Calculated properties

an O vacancy with added Cl near the interface of amorphous SiO2 on amorphous InGaZnO4 (3.3 Å into the amorphous InGaZnO4 from interface 1) was studied in r2SCAN meta-GGA (remark: one site in one model; includes a wider rearrangement of the stack; a lower structure may be missing; not checked against measurements), where its binding energy with respect to atomic Cl (positive = exothermic binding) at EF = EV of amorphous InGaZnO₄ equals 0.38 eV, its E_bind of Cl (isolated-atom reference, positive = stable against loss of the atom), EF at mid-gap of amorphous InGaZnO₄ equals 1.14 eV and its binding energy with respect to atomic Cl (positive = exothermic binding) at EF = EC of amorphous InGaZnO₄ equals 1.89 eV.